According to HSE06 on r2SCAN geometries, an O atom (bonded to 1 In and 2 Ga; 2.74 Å from the defect) at interstitial H (charge -1; as H on metal; nearest metals Ga at 1.7 Å, Ga at 1.8 Å, Ga at 2.5 Å, In at 2.8 Å and Ga at 3.2 Å) in amorphous phase of InGaZnO4 (270 K/ps quench) (remark: such values missed their lab check; a learned potential made the glass; usually not the lowest form at this charge; includes a lasting rearrangement of the glass) has a ¹⁷O quadrupolar coupling constant C_Q of 5.57 MHz.